{"compound": "Si-site vacancy in the interface region of Al2O3 on a 4H-SiC(0001) substrate", "system": "0.8 Å into 4H-SiC from interface 1, the Si face (0001) against Al2O3, site bonded to 3 C + 1 O", "method": "HSE06", "remark": "one site in one model; a metastable level; the defect moves or rebonds away from this site; includes a wider rearrangement of the stack; a broken-symmetry spin state; this method missed its lab check", "(0/-1) charge transition level above the VBM of 4H-SiC [eV]": 1.58, "thermodynamic charge-transition level ε(0/-1) below the conduction-band minimum of 4H-SiC [eV]": 1.55, "(0/-1) charge transition level above the a-Al2O3 VBM [eV]": 3.18, "trap depth below the conduction band of amorphous Al2O3, 0/-1 transition [eV]": 2.26}
{"compound": "B-for-C substitution in the near-interface region of the SiO2/4H-SiC(11-20) stack", "system": "2.2 Å deep in the 4H-SiC, measured from interface 1", "method": "HISS", "remark": "one site in one model; includes a wider rearrangement of the stack; the same calculation in HSE06 missed its lab check", "(+3/+2) charge transition level above the VBM of 4H-SiC [eV]": 0.09, "(+2/+1) charge transition level above the VBM of 4H-SiC [eV]": 0.26, "(+1/-1) charge transition level above the VBM of 4H-SiC [eV]": 1.40}